With SCAN, we obtain for Al2Ga4P2As3Sb in No. 8 a conduction-band effective mass of 0.14 m₀.
Calculations on Li2CdSnS4 in No. 31 with PBEsol yield a conduction-band effective mass of 0.26 m₀.